First-principles data

Within transition-state theory on HSE06-D3(BJ)//r²SCAN+rVV10, the etch step H2O2(g) → OH (on its neighbour Si) + OH (on the site's own Si), with the surface's Si-Si (the named bond) parted, which frees SiF3(OH) (the first reaction of H2O2 near the Si-Si back bond of (*Si)SiF3; once the site has reacted with 2 HF) on H-terminated Si(111) with one H per top-layer Si atom (1.15 nm² supercell) (remark: r2SCAN+rVV10 missed its lab check on barriers; another bond may react more easily) is found to have a log10 of the rate per vacant site in s⁻¹ for barrier crossing from the gas phase, 1 Torr and 25 °C of -13.4, a log10 of the rate per vacant site in s⁻¹ for barrier crossing from the gas phase, 1 Torr and 250 °C of -6.8, a log10 of the rate per vacant site in s⁻¹ for barrier crossing from the gas phase, 1 Torr and 600 °C of -3.1, a log10 of the rate constant (s⁻¹) from the adsorbed state at 25 °C of -6.3 and a log10 of the rate constant (s⁻¹) from the adsorbed state at 250 °C of 1.5.